PtSe2 on GeSe / r2SCAN+rVV10 with HSE06 band edges (remark: this method failed a lab check: barrier for holes) / valence band discontinuity ΔE_v (positive if higher in the bottom layer) 0.699 eV
HfO2(110) (Pca21) covered by BaTiO3(010) (Amm2) / r2SCAN+rVV10 with HSE06 band edges / valence band discontinuity ΔE_v (positive if higher in the film) 0.110 eV / conduction band discontinuity ΔE_c (positive if higher in the film) -2.42 eV
L21 ScAu2In / r²SCAN / W_adh with Cu(111) (DFT, r²SCAN) 2.40 J/m2
AlGaN (Al content 18.75%)/In0.125Al0.8125Ga0.0625N grown on Al0.1875Ga0.8125N(0001) / HSE06 with spin–orbit coupling (remark: this method failed a lab check: barrier for holes) / valence band discontinuity ΔE_v (positive if higher in the first layer) 0.315 eV
Ba2CuScO4 (P4/mmm, No. 123) / r²SCAN / rigidity modulus 39 GPa / Young's modulus E 103 GPa
Zn(OH)2 (P212121, No. 19) / a fit to the RPA's screening (on r2SCAN's bands) / screening wavenumber 1.32 Å⁻¹
ZnSe(110) (F-43m) on a NaInS2(10-14) (R-3m) substrate / r2SCAN+rVV10 / work of separation per unit area 0.455 J/m2 / smallest cross-interface atomic separation 2.43 angstrom / interface dipole potential 1.24 eV
amorphous SiO2/HfO2 with a mixed-oxide dipole layer (50% La, 50% Ta) / r²SCAN (remark: a learned potential made the glass) / threshold-voltage change (ΔV_TH) -0.384 V / increase in stack thickness 3.13 angstrom / per-cation energy referenced to the corresponding crystalline oxide -0.295 eV
Rb2O(110) (Fm-3m) on a Si(110) (Fd-3m) substrate / r2SCAN+rVV10 / work of separation per unit area 1.44 J/m2 / smallest cross-interface atomic separation 1.60 angstrom / interface dipole potential -2.61 eV
Mg(0001) (P63/mmc) on an YInO3(11-20) (P63cm) substrate / r2SCAN+rVV10 (remark: this method failed a lab check: work of separation) / work of separation per unit area 1.53 J/m2
Bi2Al4O9(001) (Pbam) covered by NaCl(100) (Fm-3m) / r2SCAN+rVV10 with HSE06 band edges / valence band discontinuity ΔE_v (positive if higher in the film) -1.43 eV / conduction band discontinuity ΔE_c (positive if higher in the film) 1.40 eV
Au(100) (Fm-3m) on a NdSF(001) (P4/nmm) substrate / r2SCAN+rVV10 / smallest cross-interface atomic separation 2.50 angstrom / interface dipole potential 0.163 eV
Pd(100) (Fm-3m) on a La2Sn2O7(100) (Fd-3m) substrate / r2SCAN+rVV10 / smallest cross-interface atomic separation 2.00 angstrom
Ga2O3(100) (C2/m) covered by ScF3(110) (Pm-3m) / r2SCAN+rVV10 with HSE06 band edges / valence band discontinuity ΔE_v (positive if higher in the film) -2.45 eV / conduction band discontinuity ΔE_c (positive if higher in the film) 2.18 eV
monolayer PtSe2 on HfTe2 / r2SCAN+rVV10 with HSE06 band edges (remark: this method failed a lab check: a barrier's change between two contacts, against spectra) / Schottky barrier height for electrons 0.794 eV / Schottky barrier height for holes 0.947 eV
ThSe(100) (Fm-3m)/NbFeSb(100) (F-43m) / r2SCAN+rVV10 with HSE06 band edges (remark: this method failed a lab check: a barrier's change between two metals on one substrate) / Schottky barrier height for electrons 0.253 eV / Schottky barrier height for holes 1.00 eV
TiAl(110) (P4/mmm) on a MgBe2N2(10-11) (P-3m1) substrate / r2SCAN+rVV10 (remark: this method failed a lab check: work of separation) / work of separation per unit area 1.41 J/m2
monolayer SbI3 stacked on monolayer WS2 / HSE06 with r2SCAN's spin-orbit shift / calculated bandgap of the bottom layer 2.04 eV / calculated bandgap of the top layer 2.42 eV
GaN(10-10) (P63mc) on an YScO3(110) (Pnma) substrate / r2SCAN+rVV10 / work of separation per unit area 1.60 J/m2 / smallest cross-interface atomic separation 1.90 angstrom / interface dipole potential 0.599 eV
Ni(001) bonded to K-terminated cubic perovskite-structured KMgF3(001) / r2SCAN+rVV10 (remark: this method failed a lab check: a work of adhesion's change between two substrates) / interface separation energy 0.340 J/m2 / work of adhesion W_ad (at most 2γ_metal) 0.335 J/m2 / Young–Dupré contact angle 152 deg
Ru(0001)/ML GaTe junction / r2SCAN+rVV10 / unrelaxed interfacial cleavage energy 1.40 J/m2 / interfacial separation d_int 2.45 angstrom / work function Φ of the contact 5.14 eV / shift of the vacuum level caused by the 2D overlayer -0.855 eV
K0.5Ag0.5NbO3/BaTiO3 on AgNbO3(001) / a dielectric-dependent hybrid with spin–orbit coupling / valence band discontinuity ΔE_v (positive if higher in the first layer) 0.0567 eV / calculated bandgap of the first layer 2.68 eV / calculated bandgap of the second layer 3.20 eV
TmAu(110) (Pm-3m) on a ScBO3(10-11) (R-3c) substrate / r2SCAN+rVV10 / smallest cross-interface atomic separation 2.23 angstrom / interface dipole potential 1.02 eV
I41/amd YSi2(001) on Pnma Sr2Sn(001) / r2SCAN+rVV10 with HSE06 band edges (remark: this method failed a lab check: a barrier's change between two metals on one substrate) / Schottky barrier height for electrons 0.511 eV / Schottky barrier height for holes 0.0165 eV